[DFT (r2SCAN)] Zr6IrGe2 (P-62m): avg. Bader charge (Zr) = 1.10 e, avg. Bader charge (Ir) = -2.71 e, avg. Bader charge (Ge) = -1.94 e